Calculated properties

| Crystal | Symmetry | System | Functional | Result |
|---|---|---|---|---|
| NiCN2 | P-6m2 | at 8 GPa | r²SCAN | highest zone-centre vibration of the computed cell 2240 cm⁻¹; largest spin moment on one atom 1.508 μB |
| orthorhombic ordered NaMg0.5Zn0.5Sb0.5As0.5 | Pmm2 | - | r²SCAN | highest zone-centre vibration of the computed cell 271.4 cm⁻¹ |
| orthorhombic GaZnVHf | F222 | - | PET-OMat-S (machine-learned potential) | highest zone-centre vibration of the computed cell 232.1 cm⁻¹ |
| orthorhombic SnAg2STe2 | Cmc2_1 | - | r²SCAN | highest zone-centre vibration of the computed cell 278.7 cm⁻¹ |